First-principles data

Calculations on Zn$_{6}$SnSe$_{7}$ (I4/mmm, #139) with PBE yield a ΔH$_{f}$ of -0.4 eV per atom.
With PET-OMat-S (machine-learned potential), we obtain for IrCo (R$\bar{3}$m, #166) (+1.2% strain applied along the [11$\bar{2}$0] axis) a volume per atom of 13 Å^3/atom.
Calculations on Ba$_{2}$LaTaO$_{6}$ (C2/m, #12) ((001) in-plane biaxial strain of -1%) with PET-MAD-S 1.6 (machine-learned potential) yield an E(ε) − E(0) of 1.692 meV atom⁻¹ and an average in-plane normal stress (+ tensile, − compressive) of -1.676 GPa.
With EAM (force field), we obtain for CoAu$_{2}$Ag (Pmm2, #25) ((001) in-plane biaxial strain of +1.5%) a volume per atom of 16 Å^3/atom.
Calculations on trigonal Mg$_{3}$Sb$_{2}$ (+1% biaxial strain in (11$\bar{2}$0), no Poisson relaxation) with r2SCAN yield an average nearest-neighbor distance ⟨d$_{NN}$⟩ of 2.892 angstrom, a distance from antimony to the closest atom in its first coordination shell of 2.833 angstrom and a d$_{max}$ from Sb to its first coordination shell of 3.153 angstrom.
With PBEsol, we obtain for YInGa$_{4}$Al$_{2}$N$_{8}$ (Pm, #6) (+2.4% [100] uniaxial strain, lateral dimensions fixed) a hole effective mass (harmonic mean over directions) of 0.845 m_0, an E(ε) − E(0) of 5.914 meV atom⁻¹ and a uniaxial stress (tension positive) of 6.481 GPa.
Calculations on Th$_{2}$PtAu$_{3}$ (P$\bar{6}$m2, #187) with r2SCAN yield a ΔH$_{f}$ of -0.9 eV per atom.
With HSE06@PBE, we obtain for In$_{2}$AlGaSSe$_{3}$ (P3m1, #156) (+1.6% strain applied along the [1$\bar{1}$00] axis) a calculated direct band gap of 1.189 eV.
With EAM (force field), we obtain for L12 Au3Ni (Pm-3m) (remark: without LO-TO splitting) a top zone-centre optical mode of 156 1/cm.
Calculations on RuAl$_{2}$ (P$\bar{3}$m1, #164) with PBE yield a DOS near E$_{F}$ (about ±0.2 eV) of 0.616 states/eV per atom and a mean carrier speed at the Fermi energy of 5.004 10⁵ m/s.
Calculations on MgSn$_{3}$O$_{4}$ (Cm, #8) (+2.4% [001] uniaxial strain, lateral dimensions fixed) with PBE+D3(BJ) (remark: without LO-TO splitting) yield a top zone-centre optical mode of 553 1/cm.
Calculations on Cd$_{4}$S$_{2}$SeTe (P3m1, #156) (+2.4% shear, axes [0001] and [1$\bar{1}$00]) with Stillinger-Weber (force field) yield an E(ε) − E(0) of 1.441 meV atom⁻¹ and a τ$_{shear}$ of 0.694 GPa.